First-principles data

- Ga2Al3P2As3 (space group Cm, no. 8), neutral Al vacancy (V_Al) (site 2 of 3), 30-atom supercell: LDA net μ_spin per cell 0.925 μ_B, largest local magnetic moment (spin contribution) 0.285 μ_B